Calculated properties

- a-SiO2 with CH3 bonded to surface Si at 4.1 groups/nm², C atom (in a molecule with no bond to the surface; bonded to 3 H and Hf) of intact adsorbed Hf(MeCp)2Me(OMe), at a coverage of 0.69/nm²: r2SCAN ΔSCF on r2SCAN+rVV10 geometries (remark: not checked against measurements; one small patch, and a learned potential made the glass) core-level C 1s binding-energy shift (relative to C bonded to 3 H and Hf in gaseous Hf(MeCp)2Me(OMe)) -0.71 eV, initial-state part of the C 1s shift (relative to C bonded to 3 H and Hf in gaseous Hf(MeCp)2Me(OMe)) -0.20 eV, final-state (screening) part of the C 1s shift (relative to C bonded to 3 H and Hf in gaseous Hf(MeCp)2Me(OMe)) -0.51 eV
- non-crystalline InGaZnO4 formed by cooling at 270 kelvin per picosecond, O atom (bonded to 1 In, 1 Ga and 1 Zn; 3.27 Å from the defect) at an O vacancy holding one H (charge +1; as H on metal; the missing O was bonded to 2 In and 1 Ga; nearest metals Ga at 1.9 Å, In at 2.3 Å, In at 2.6 Å, Zn at 2.8 Å and In at 3.1 Å): LAK on r2SCAN geometries (remark: such values missed their lab check; a learned potential made the glass) quadrupole coupling C_Q of ¹⁷O 6.14 MHz
- F-covered monoclinic HfO2(-111), 18.3 F atoms/nm², reaction Hf* + CO(g) → Hf(CO)* at a top Hf atom (originally bonded to already come out onto the surface, 6.3 Å from its site, and has 6 F), with surface reconstruction, 1.31 nm² surface cell: HSE06-D3(BJ)//r2SCAN+rVV10 (remark: not checked against measurements; a state may be metastable; the surface has many rebuilt forms, and lower ones may exist; the surface is metastable, as it has a lower form) reaction energy of the ligand's uptake -0.13 eV